DFT results

trigonal PtTe2 (platinum ditelluride) (P-3m1, #164) | MS2 | density of electronic states g(E) within roughly 0.2 eV on either side of the Fermi level 0.395 states/eV per atom | mean carrier speed at the Fermi energy 5.799 10⁵ m/s
monoclinic MoSeTe (Pm, #6) | LDA | computed min. direct gap 0.828 eV
monoclinic In5AlN3As3 (Cm, #8) | SevenNet-0 (machine-learned potential) | volume per atom 20.7 Å^3/atom
B3N2P (Imm2), -0.8% uniaxial strain along [100] | r2SCAN | computed min. direct gap 0.918 eV
monoclinic TiReS2Se2 (Pm, #6) | PBE+D3(BJ) | lattice constant a 5.829 Å | lattice constant b 3.175 Å | unit-cell edge length c 12.23 Å | density ρ 6.695 g/cm3 | average distance from each atom to its closest neighbor 2.432 Å | β angle of the conventional unit cell 91.16 °
Co5Ga3GeSi (Cmcm) | PBE | largest local magnetic moment (spin contribution) 0.240 Bohr magnetons
orthorhombic Sc2Ni4Al3C3 (Cmcm, #63) | PBE | magnetic moment per atom 0.00 Bohr magnetons per atom
cubic Ti (titanium) (Fm-3m, #225) | GFN1-xTB (tight binding) | B_0 153 GPa; vs measured: Ti (P63/mmc): bulk modulus 110 GPa (polycrystal, 99.0% Ti, annealed bar)
LiNbO3-type magnesium metastannate, under uniaxial strain of -3% in the [0001] direction, other dimensions fixed | PBE (remark: doubtful) | minimum optical phonon frequency ω_min at the Γ point (imaginary modes negative) 191.7 1/cm
W2Sn2SeTe7 (Pm) | PET-MAD-S 1.6 (machine-learned potential) (remark: doubtful: it includes the strain energy of another functional's geometry) | enthalpy of formation -0.05 eV per atom
tetragonal RuCoPtNi (P4mm, #99) | SevenNet-0 (machine-learned potential) | volume per atom 12.6 Å^3/atom
hexagonal MoVS4 (P-6m2, #187) | rev-vdW-DF2 | volume per atom 17.5 Å^3/atom
rhombohedral MgZnSn2O6 (R3, #146) | rigid-ion Morse (force field) | elastic stiffness coefficient c44 47.23 GPa | ν_VRH 0.312 | polycrystalline longitudinal elastic wave velocity v_l 6.159 km/s | v_t (polycrystal) 3.222 km/s | Θ_D (elastic) 477.7 K
tetragonal ordered Ge0.25Si0.75O2 (P-4, #81), under biaxial strain of +1.5% in the (001) plane | PW91 | volume per atom 14.9 Å^3/atom
AlTaO4 (Pbcn) | MACE-MPA-0 (machine-learned potential) | total energy with respect to the C2/m structure 12.79 meV per atom
TiSTe, sheet, +1% uniaxial strain along a shortest lattice vector | PBE (remark: doubtful) | density of electronic states g(E) within roughly 0.2 eV on either side of the Fermi level 0.340 states/eV per atom
orthorhombic NbMo (Cmmm, #65), under biaxial strain of +1.5% in the (100) plane | PET-OMat-S (machine-learned potential) | minimum optical phonon frequency ω_min at the Γ point (imaginary modes negative) 175.1 1/cm
orthorhombic Li5CoO4 (Aea2, #41) | PBE+U | largest local magnetic moment (spin contribution) 2.980 Bohr magnetons
monoclinic TiPt3Si4 (Pm, #6), under biaxial strain of +1.5% in the (001) plane | PET-MAD-S 1.6 (machine-learned potential) | energy difference ΔE with respect to the unstrained lattice 4.348 meV per atom | ⟨σ_∥⟩ (tension positive) 2.941 GPa
monoclinic MgCdZn2O4 (Pm, #6), under biaxial strain of -0.8% in the (001) plane | PBE | longest Zn–X distance (X = first-shell neighbor) 2.039 Å | out-of-plane strain ε_⊥ for the (001) orientation 0.871 %
monoclinic GaAl5P3As3 (Cm, #8) | PET-MAD-S 1.6 (machine-learned potential) (remark: without LO-TO splitting) | maximum zone-center phonon frequency (no LO-TO splitting) 429 1/cm
rocksalt lanthanum phosphide (Fm-3m, #225), under biaxial strain of -3% in the (001) plane | PBEsol (remark: doubtful) | density of electronic states g(E) within roughly 0.2 eV on either side of the Fermi level 0.131 states/eV per atom
orthorhombic ordered Hf0.75Zr0.25O2 (Pmm2, #25), under biaxial strain of +2.25% in the (100) plane | LDA | computed min. direct gap 4.314 eV
Br2Cl3F3 (Cm), +2.25% biaxial strain in the (001) plane, other dimensions held | HSE06@PBE | computed min. direct gap 3.168 eV
monoclinic In2Al2S5O (C2, #5), +1% axial strain in the [100] direction | r2SCAN | computed bandgap energy 1.20 eV
FeGaO2Cl2, free-standing 2D crystal | HSE06 (remark: doubtful) | electron affinity 5.16 eV
Mo2Se3S, sheet | MS2 (remark: doubtful) | electron affinity 4.31 eV
bct tin (I4/mmm, #139), starting from the Immm structure | PBEsol | computed bandgap energy 0.00 eV; vs measured: Sn (α): band gap 0.0 eV (0 K, direct)
cubic Li2O (lithia) (Pn-3m, #224) | r2SCAN | minimum optical phonon frequency ω_min at the Γ point (imaginary modes negative) -94.11 1/cm
orthorhombic IrNiGeSi (Pmn2_1, #31) | PET-OMat-S (machine-learned potential) (remark: without LO-TO splitting) | maximum zone-center phonon frequency (no LO-TO splitting) 428 1/cm
Sn3Ge5 (P-43m) | LDA | enthalpy of formation 0.04 eV per atom
RbCl (Pm-3m) | PBEsol | average high-frequency dielectric constant 2.752; vs measured: RbCl (NaCl structure, Fm-3m): electronic permittivity 2.19 (square of refractive index)